[rev-vdW-DF2] reaction Ru(PhEt)(chd)* → Ru(chd)* + PhEt* on Ru(0001) precovered with 5.0 O per nm², 1.59 nm² cell, PhEt: ethylbenzene, chd: 1,3-cyclohexadiene (remark: this method missed its lab check on clean surfaces' barriers; any barrier to entering the layer is left out; DFT didn't follow the whole path; the saddle is mainly another motion than the bond's breaking): apparent activation energy relative to the gas-phase reactant = -0.72 eV
[rev-vdW-DF2] the reaction SiBr3I* → SiBr3* + I* on Si-terminated tetragonal MoSi2(112) (remark: this method missed its lab check): apparent activation energy relative to the gas-phase reactant = -0.58 eV